Computed values

Compound & Space group & Case & Theory & Remark & Result \\
\hline
orthorhombic magnesium germanium nitride & - & magnesium-site vacancy & HSE06 hybrid DFT & - & transition level above valence band (-1/-2) 1.83 eV; transition level below conduction band (-1/-2) 2.31 eV \\
GdPtP & P-6m2 & (10-10) surface, ending in Pt over Gd & r2SCAN meta-GGA & - & work function 4.38 eV \\
(010)-oriented Ba3SnP3 surface & P2_1/c & Sn termination above P & r²SCAN+rVV10 & - & work function 3.41 eV \\
BaBi2O4 & C2/m & interstitial bismuth & HSE06 hybrid DFT & - & transition level above valence band (+3/+1) 2.19 eV; transition level below conduction band (+3/+1) 1.53 eV \\
Si(S0.889Se0.111)2 & Ibam & substitutionally disordered alloy & r²SCAN+rVV10 & - & energy of formation -0.72 eV per atom \\
tetragonal dysprosium niobate & - & magnesium-for-dysprosium substitution, in the growth that favours it most & r²SCAN with HSE06 band edges & - & formation energy with Fermi level in mid gap 0.63 eV \\
MgZrF6 & Fm-3m & (100) surface, ending in half a plane of F over MgZrF4, from the bulk band edges & HSE06 hybrid DFT & - & electron affinity 2.72 eV \\
(110)-oriented Ca2Pt2Ga surface & C2/c & Ca termination above Pt & r2SCAN meta-GGA & - & outer atoms move out from slab middle (Ca) -0.17 Å \\
polar orthorhombic zirconia & - & hydrogen-for-oxygen substitution, site 4a at 0.13 0.43 0.36, in the growth that favours it most & r²SCAN with HSE06 band edges & further charges may be stable & formation energy with Fermi level at valence band top (charge +1) -3.52 eV; formation energy with Fermi level at valence band top (charge 0) 1.22 eV; formation energy with Fermi level at valence band top (charge -1) 6.04 eV \\
ZnAl2Se4 & I-4 & - & r²SCAN with HSE06 band edges & - & p type limit above valence band 0.90 eV; n type limit below conduction band 0.43 eV \\
Ca3SiO & Imma & silicon antisite on the oxygen site & HSE06 hybrid DFT & - & transition level above valence band (-1/-2) 0.48 eV; transition level below conduction band (-1/-2) 0.11 eV \\
ZnGaON & Pca2_1 & silicon-for-gallium substitution, in equilibrium with the phases into which the crystal would decompose & r²SCAN with HSE06 band edges & further charges may be stable & formation energy with Fermi level at valence band top (charge +1) -1.73 eV; formation energy with Fermi level at valence band top (charge 0) 0.92 eV \\
(001)-oriented CeNi4Si surface & Cmmm & Ni2Si termination above CeNi2 and, on the other side, CeNi2 termination above Ni2Si & r2SCAN meta-GGA & - & mean surface energy 2.01 J/m²; mean tensile surface stress averaged over directions 2.6 N/m \\
barium hexafluorostannate & R-3 & interstitial fluorine & r²SCAN with HSE06 band edges & - & transition level above valence band (+1/0) 1.70 eV; transition level below conduction band (+1/0) 6.15 eV; transition level above valence band (0/-1) 2.89 eV; transition level below conduction band (0/-1) 4.95 eV \\
(100)-oriented monoclinic Cr3Se4 surface & - & Cr termination above Se & r2SCAN meta-GGA & - & outer atoms move out from slab middle (Cr) -2.62 Å \\
(103)-oriented Ag2HgSiSe4 surface & I-42m & Se termination above Si, from the bulk band edges & r²SCAN+rVV10 & - & electron affinity 5.30 eV \\
C10H15CaNO9P2 & P-1 & (010) surface, ending in H over O, 3 H, H2O2, H, C2H and CaC4HO4, from the bulk band edges & r²SCAN+rVV10 & - & ionization potential 6.97 eV \\
(110)-oriented NiCoCr4S8 surface & F-43m & NiCoCr2S4 termination above 2 S, from the bulk band edges & r2SCAN meta-GGA & - & electron affinity 5.42 eV \\
Sr2SiTe2S2 & P21/m & (001) surface, ending in Sr over Te and 2 S, from the bulk band edges & HSE06 hybrid DFT & - & ionization potential 3.80 eV \\
BaZn3V2O8(OH)2 & R-3m & vanadium-site vacancy, in the growth that favours it most & r²SCAN with HSE06 band edges & By its imaginary polar vibration the perfect crystal would distort at 0 K, and these numbers are for the undistorted form & formation energy with Fermi level at valence band top (charge -5) 19.99 eV \\
In3Ga5O12 & Ia-3d & neutral oxygen-site vacancy, O-rich & r2SCAN meta-GGA & - & defect formation energy 4.27 eV \\
quartz-type boron arsenate & - & chlorine-for-oxygen substitution, site 6c at 0.13 0.72 0.29 & r²SCAN with HSE06 band edges & - & transition level above valence band (+1/-1) 4.02 eV; transition level below conduction band (+1/-1) 2.54 eV \\
SrCaSi & Pnma & interstitial silicon & r²SCAN with HSE06 band edges & - & zero phonon line (electron capture at charge +2) 0.59 eV; relaxation energy (electron capture at charge +2) 0.13 eV; emission peak if radiative (electron capture at charge +2) 0.46 eV; emission width at 300 K (electron capture at charge +2) 0.19 eV \\
Sr6PdPt & Amm2 & - & r²SCAN+rVV10 & - & calculated layer band gap 0.00 eV \\